Crystal, Symmetry, System, Functional, Result, measured
FeLa₂BaO₆, R-3, -, r2SCAN meta-GGA, formation enthalpy -2.79 eV/atom, -
Pd2AlGe, P21/c, -, r2SCAN meta-GGA, V/N 15.7 A^3/atom, -
C34H28N4, C2/m, at 6 GPa, HSE06+D3(BJ), calculated smallest direct gap 1.713 eV, -
thortveitite-type Sc₂Si₂O₇, -, -, MACE-MPA-0 (machine-learned potential), formation enthalpy -3.34 eV/atom, -
AuS₂Cl, C222₁, -0.5% uniaxial strain along [100], rev-vdW-DF2, photon energy at which the absorption coefficient reaches 10 μm⁻¹ 1.302 eV; R at 589 nm 48.78 %; refractive index at 589 nm 2.723; imaginary refractive index (589 nm) 2.721; refractive index at 193 nm 2.019; imaginary refractive index (193 nm) 1.372, -
NaTiHfTe4, Cm, -, PBEsol+DMFT, largest lasting magnetic moment of any d shell in the paramagnetic regime 0.521 μ_B; max. d-shell μ_inst 1.600 μ_B; quasiparticle mass renormalization 1.391, -
V₂ZrHfSe₈, P2/m, -, PBEsol+DMFT, largest lasting magnetic moment of any d shell in the paramagnetic regime 0.988 μ_B; max. d-shell μ_inst 2.008 μ_B; quasiparticle mass renormalization 1.894, -
Cu₂Pt₃, R-3m, at 5 GPa, HSE06 hybrid DFT, V/N 13.7 A^3/atom, -
C14 Co₂Ta, -, +0.5% biaxial strain in the (0001) plane, r2SCAN meta-GGA, lattice parameter a 4.735 Å; lattice parameter c 7.678 Å; density 13.31 g/cm³; average nearest-neighbor distance 2.490 Å; minimum first-shell distance around Co 2.357 Å; maximum distance from Co to its first-shell neighbors 2.377 Å, "unstrained Co2Ta (α, MgZn2 type, P63/mmc): a = 4.797, c = 7.827 Å (X-ray diffraction), density 12.73 g/cm³ (X-ray density, X-ray diffraction)"
MnRu, P4/mmm, -, DFT (PBEsol), magnetization M 0.00 Bohr magnetons per atom, -
C₁₀H₂₄N₂NiO₆, C2, at 3 GPa, PBEsol+DMFT, largest lasting magnetic moment of any d shell in the paramagnetic regime 1.849 μ_B; max. d-shell μ_inst 1.891 μ_B, -
Pd₂Se, P6₃/mmc, on the lattice of Pd2Te, r2SCAN meta-GGA, average nearest-neighbor distance 2.678 Å; average distance from the Se site to its 6 nearest neighbors 2.678 Å, -
BiInAu₃Ni, P3m1, -, WC, calculated electronic band gap 0.00 eV, -
In₂Au₂S₃Te, C2, -, HSE06 hybrid DFT, formation enthalpy -0.37 eV/atom, -
PtSnTiS₆, P3m1, -, r²SCAN+rVV10, average electron effective mass 0.94 mₑ, -
PdYP, P-6m2, -, PET-OMat-S (machine-learned potential), V/N 19.0 A^3/atom, -